Simulation summary

Task: estimate the SevenNet-0 (machine-learned potential) result for Pt2BeGa in Fm-3m (remark: doubtful: the cell is unstable against strain in DFT).
Answer: elastic stiffness constant C11 103.7 GPa, elastic stiffness constant C12 168.4 GPa and elastic stiffness constant C44 -328.6 GPa